We ran r2SCAN meta-GGA on Ga4Al2AsSb5 (space group P1) and found that its unit-cell edge length a is 4.295 angstrom, its b lattice parameter is 8.598 angstrom and its unit-cell parameter c is 9.589 angstrom.
We ran DFT (PBEsol) on a (10-10)-oriented surface of hexagonal La1 Ni1 P2 Sc1 (space group P6_3mc, No. 186) (6.9 Å film) and found that its E_surf is 1.6 J/m^2.
When a (11-20)-oriented surface of trigonal C1 Ga1 Mn1 Mo1 (space group P-3m1, No. 164) (4.4 Å film) is calculated with HSE12 (remark: doubtful), the work function φ is 4.1 eV.
We ran HSE06 hybrid DFT on the (110) surface of HfMnIrRh (space group F-43m) (6.6 Å film) and found that its calculated Eg is 0.0 eV.
We ran DFT-LDA on the point defect Bi_{Sn} in rhombohedral S7 Se1 Sn3 Ti1 (space group R3m, No. 160) (1 in 6) (remark: doubtful) and found that its net spin magnetic moment per cell is 0.001 Bohr magnetons and its largest atomic spin magnetic moment is 0.000 Bohr magnetons.
When the (100) surface of RbLiBr2 (space group Immm) (4.3 Å film) is calculated with vdW-DF3-opt2 (remark: doubtful: it includes the strain energy of another functional's geometry), the E_surf is 0.2 J/m^2.
When trigonal Ir1 La1 O6 Sb1 (space group P312, No. 149) is calculated with MACE-MPA-0 (machine-learned potential), the volume per atom is 14 A^3/atom.
We ran r2SCAN meta-GGA on a (110)-oriented surface of tetragonal Au3 Ti1 Zn2 (space group P4/mmm, No. 123) (10.8 Å film) and found that its average nearest-neighbor distance ⟨dNN⟩ is 2.703 angstrom, its separation of the film's two opposite outermost atomic planes is 8.845 angstrom and its minimum interatomic distance is 2.662 angstrom.
We ran MS-PBEl on the point defect Ir_{V}^{0} in tetragonal Al2 Ir2 Mn2 Ta1 V1 (space group P-4m2, No. 115) (32-atom cell) and found that its density of states N(E) averaged over approximately EF ± 0.4 eV is 0.234 states/eV per atom.
We ran r2SCAN meta-GGA on P substituting for As in thortveitite-type Ca2As2O7 (space group C2/m) (1 in 6) (remark: doubtful: two programs disagree under PBEsol) and found that its substitutional energy is -3.9 eV.
When orthorhombic Al3 Ca2 Ge2 Pd1 Sr1 (space group Amm2, No. 38) is calculated with r2SCAN meta-GGA, the calculated Eg is 0.0 eV.
We ran DFT (PBEsol) on a (110)-oriented surface of tetragonal Co1 Ir1 Mo2 (space group P4/mmm, No. 123) (3.8 Å film) (remark: doubtful) and found that its density of states N(E) averaged over approximately EF ± 0.2 eV is 1.078 states/eV per atom.